DFT results

crystal & space group & case & method & result \\
\hline
HgO & P3121 & - & DFT-PBE & arithmetic mean of the Voigt and Reuss shear moduli 9.61 GPa; polycrystalline Young's modulus (Hill) 24.49 GPa; energy difference ΔE with respect to the zincblende phase -115.9 meV per atom; Voigt-Reuss-Hill Poisson ratio ν_VRH 0.275; longitudinal sound velocity v_l (polycrystalline) 1.783 km/s; v_t (polycrystal) 0.994 km/s \\
GaAlS3 & R-3 & - & SevenNet-l3i5 (machine-learned potential) & arithmetic mean of the Voigt and Reuss shear moduli 27.38 GPa; polycrystalline Young's modulus (Hill) 74.57 GPa; second-order elastic constant C11 152.6 GPa; second-order elastic constant C12 77.69 GPa; second-order elastic constant C13 49.92 GPa; second-order elastic constant C33 151.8 GPa \\
Mn2FeCo & Pmm2 & - & PET-OMat-S (machine-learned potential) & arithmetic mean of the Voigt and Reuss shear moduli 130.9 GPa; polycrystalline Young's modulus (Hill) 316.1 GPa; Voigt-Reuss-Hill Poisson ratio ν_VRH 0.207; longitudinal sound velocity v_l (polycrystalline) 6.285 km/s; v_t (polycrystal) 3.819 km/s; Debye temperature from elastic wave velocities 575.7 K \\
Hf2ZrMoN4 & P-6m2 & P-6m2-type order, 14% pairs of dissimilar atoms & PET-OMAD-S (machine-learned potential) & arithmetic mean of the Voigt and Reuss shear moduli 128.3 GPa; polycrystalline Young's modulus (Hill) 329.7 GPa; highest Gamma-point phonon wavenumber of the calculated cell 510.6 cm-1; energy difference ΔE with respect to the P3m1 ordered configuration -0.410 meV per atom; Voigt-Reuss-Hill Poisson ratio ν_VRH 0.285; longitudinal sound velocity v_l (polycrystalline) 6.240 km/s \\
cubic lead hafnate & Pm-3m & - & MACE-MPA-0 (machine-learned potential) & arithmetic mean of the Voigt and Reuss shear moduli 86.55 GPa; polycrystalline Young's modulus (Hill) 222.4 GPa; second-order elastic constant C11 318.5 GPa; second-order elastic constant C12 99.32 GPa; second-order elastic constant C44 73.87 GPa \\
InGaAlP3 & P3m1 & - & GFN1-xTB (tight binding) & arithmetic mean of the Voigt and Reuss shear moduli 32.57 GPa; polycrystalline Young's modulus (Hill) 84.71 GPa; second-order elastic constant C11 117.3 GPa; second-order elastic constant C12 49.05 GPa; second-order elastic constant C13 42.35 GPa; second-order elastic constant C33 135.1 GPa \\
Y6ScAlN8 & R-3m & - & PET-OMAD-S (machine-learned potential) & arithmetic mean of the Voigt and Reuss shear moduli 108.9 GPa; polycrystalline Young's modulus (Hill) 270.3 GPa; second-order elastic constant C11 314.6 GPa; second-order elastic constant C12 112.6 GPa; second-order elastic constant C13 96.04 GPa; second-order elastic constant C33 327.3 GPa \\
Eu2AgCuP2 & P-6m2 & - & MACE-MPA-0 (machine-learned potential) & arithmetic mean of the Voigt and Reuss shear moduli 34.12 GPa; polycrystalline Young's modulus (Hill) 87.39 GPa; second-order elastic constant C11 132.5 GPa; second-order elastic constant C12 59.85 GPa; second-order elastic constant C13 36.82 GPa; second-order elastic constant C33 87.01 GPa \\